Calculations on an As atom occupying a Te lattice site (next to 3 Ge and 3 Sb) in ScGe₂SbTe₅ in No. 156 (1-in-20 replacement) with rev-vdW-DF2 yield a lattice constant a of 4.185 Å, a c lattice constant of 17.05 Å, a mean dopant–neighbour distance over the 6 closest atoms of 2.888 Å and a ΔV_atom/V_atom of -1.417 %.
Calculations on an O atom occupying a N lattice site (next to 3 Cr and 3 W) in W₂MoCrN₄ in No. 164 (6.25% O substitution) with PBEsol (remark: doubtful) yield a lattice constant a of 2.823 Å, a c lattice constant of 11.08 Å, a mean dopant–neighbour distance over the 6 closest atoms of 2.191 Å and a ΔV_atom/V_atom of 0.484 %.
Calculations on HfTiSSe₃ in No. 6 with PBE+D3(BJ) yield a lattice constant a of 8.552 Å, a b lattice parameter of 3.574 Å, a c lattice constant of 8.558 Å, a density ρ of 6.295 g/cm³, an average distance from each atom to its closest neighbor of 2.527 Å and a conventional unit-cell parameter β of 92.67 degrees.
With PBEsol, we obtain for an Ag atom occupying a Mg lattice site in MgIn₂S₄ in No. 141 (1-in-4 replacement) a lattice constant a of 7.581 Å, a c lattice constant of 10.82 Å, a mean dopant–neighbour distance over the 4 closest atoms of 2.467 Å and a ΔV_atom/V_atom of -0.171 %.